Computed values

Task: estimate the r²SCAN result for CuInSn (space group I4mm) (at 3 gigapascals) (remark: doubtful).
Answer: density of states within about 0.2 eV of the Fermi level 0.442 states/eV per atom and mean Fermi velocity 9.934 10⁵ m/s

Q: What does r²SCAN give for tetragonal Ge₂HfNbO₆ (space group #107) (at 6 GPa)?
A: The density of states within about 0.2 eV of the Fermi level is 0.261 states/eV per atom.

Task: estimate the TPSS result for CaCr2PAs (space group I4mm).
Answer: density of states within about 0.2 eV of the Fermi level 0.851 states/eV per atom, spin polarisation near the Fermi level 23.23 % and largest spin moment on one atom 1.493 μB

Task: estimate the GGA-PBEsol result for BaPbSn<sub>2</sub>S<sub>6</sub> (space group P4/mmm) (remark: doubtful).
Answer: density of states within about 0.2 eV of the Fermi level 0.359 states/eV per atom

Task: estimate the r²SCAN result for SnPt<sub>2</sub>Se<sub>6</sub> (space group P-3m1) (+3% [0001] uniaxial strain).
Answer: density of states within about 0.2 eV of the Fermi level 0.117 states/eV per atom

Task: estimate the optB88-vdW result for Mg2Cu5 (space group I4/mmm) (+3% biaxial strain in the (001) plane, other dimensions held).
Answer: density of states within about 0.2 eV of the Fermi level 0.334 states/eV per atom

Q: What does GGA-PBEsol give for ordered Si<sub>1.5</sub>Ge<sub>0.5</sub>C (space group P3m1)?
A: The density of states within about 0.2 eV of the Fermi level is 0.248 states/eV per atom.

Q: What does WC give for Zr<sub>2</sub>Al (space group I4/mcm)?
A: The density of states within about 0.2 eV of the Fermi level is 1.128 states/eV per atom.

Task: estimate the GGA-PBEsol result for BaTaO<sub>3</sub> (space group Pm-3m) (biaxial ε<sub>∥</sub> = -1%, (111) plane).
Answer: density of states within about 0.2 eV of the Fermi level 0.225 states/eV per atom, energy relative to the unstrained cell 2.822 meV/atom and mean in-plane stress, positive in tension -3.059 GPa

Task: estimate the DFT-LDA result for fluorite-type PtIn<sub>2</sub> (at 3 gigapascals).
Answer: density of states within about 0.2 eV of the Fermi level 0.372 states/eV per atom and mean Fermi velocity 11.53 10⁵ m/s

Task: estimate the GGA-PBE result for ε-Fe.
Answer: density of states within about 0.2 eV of the Fermi level 1.242 states/eV per atom

Task: estimate the optB86b-vdW result for Pt<sub>8</sub>PI (space group P-4).
Answer: density of states within about 0.2 eV of the Fermi level 0.444 states/eV per atom

Task: estimate the GGA-PBE result for MoO<sub>2</sub> (space group P4<sub>2</sub>/mnm) (using the VO<sub>2</sub> cell parameters).
Answer: density of states within about 0.2 eV of the Fermi level 0.477 states/eV per atom

Task: estimate the SCAN result for delta-AuSn (space group P63/mmc).
Answer: density of states within about 0.2 eV of the Fermi level 0.303 states/eV per atom and mean Fermi velocity 11.93 10⁵ m/s

Q: What does GGA-PBEsol give for GdLaRu4Si4 (space group Cmmm) (+1% biaxial strain in the (010) plane, other dimensions held)?
A: The density of states within about 0.2 eV of the Fermi level is 0.520 states/eV per atom, the spin polarisation near the Fermi level is -4.16 %, the largest spin moment on one atom is 6.806 μB, the energy relative to the unstrained cell is 3.862 meV/atom and the mean in-plane stress, positive in tension is 3.769 GPa.

Q: What does GGA-PBE give for HfTa<sub>2</sub>Nb<sub>2</sub>C<sub>5</sub> (space group Imm2)?
A: The density of states within about 0.2 eV of the Fermi level is 0.296 states/eV per atom.

Q: What does GGA-PBEsol give for Cu4Al3 (space group C2/m) (+2% biaxial strain in the (001) plane, other dimensions held)?
A: The density of states within about 0.2 eV of the Fermi level is 0.273 states/eV per atom, the energy relative to the unstrained cell is 8.291 meV/atom and the mean in-plane stress, positive in tension is 5.197 GPa.

Q: What does GGA-PBEsol give for FePt (space group Pm-3m) (using the FeNi cell parameters)?
A: The density of states within about 0.2 eV of the Fermi level is 1.378 states/eV per atom, the mean Fermi velocity is 3.504 10⁵ m/s, the spin polarisation near the Fermi level is -47.72 % and the largest spin moment on one atom is 2.498 μB.
Measurements on unstrained FePt (CuAuI type, P4/mmm) find an ordered moment of 2.8 μB (for Fe, 300 K, atomically ordered).

Q: What does r²SCAN give for ZrVN<sub>2</sub> (space group R-3m) (at 2 gigapascals)?
A: The density of states within about 0.2 eV of the Fermi level is 0.482 states/eV per atom and the mean Fermi velocity is 4.308 10⁵ m/s.

Task: estimate the GGA-PBEsol result for Zr<sub>3</sub>Ga<sub>2</sub> (space group P4/mbm).
Answer: density of states within about 0.2 eV of the Fermi level 1.078 states/eV per atom

Q: What does GGA-PBE give for Gd<sub>2</sub>CuO<sub>4</sub> (space group I4/mmm) (-1% [001] uniaxial strain) (remark: doubtful)?
A: The density of states within about 0.2 eV of the Fermi level is 0.111 states/eV per atom and the spin polarisation near the Fermi level is 6.83 %.

Q: What does r²SCAN give for Mn<sub>2</sub>Sb (space group P4/nmm) (spin-unpolarized)?
A: The density of states within about 0.2 eV of the Fermi level is 1.224 states/eV per atom.

Q: What does rev-vdW-DF2 give for AlNbP2Cl2 (space group P2/m)?
A: The density of states within about 0.2 eV of the Fermi level is 0.440 states/eV per atom.

Task: estimate the AM05 result for TiMoN2 (space group P-3m1) (remark: doubtful).
Answer: density of states within about 0.2 eV of the Fermi level 0.283 states/eV per atom